Calculated properties

Compound & Symmetry & Case & Functional & E_vac − EF [eV] \\
\hline
YMnAu4 & P4/mmm & (110) slab, d_slab = 5.0 Å & HSE06 & 3.88 \\
MgYAl & - & slab model of the (10-10) surface, ~9 Å thick, outermost Y replaced by Sc & PBEsol & 3.87 \\
Zr3Ru2NiGa3 & P-62m & (10-10) surface, 6.1 Å film & r2SCAN & 3.65 \\
Ti5WZn2 & I4/mmm & (100) surface, 4.5 Å film & r2SCAN & 4.26 \\
Mg2Au9 & C2/m & (001) slab, d_slab = 12.4 Å & HSE06 & 4.67 \\
Ca2LaAu2 & - & (101) film, about 8 Å thick (on the ordered crystal's own axes), with Ba for the outermost Ca & r2SCAN & 2.51 \\
CoAuIn3 & P3m1 & (11-20) slab, d_slab = 9.0 Å & HISS & 4.49 \\
VNi2Te3 & P2_1/m & two-dimensional structure, 2L & HSE06+D3(BJ) & 4.85 \\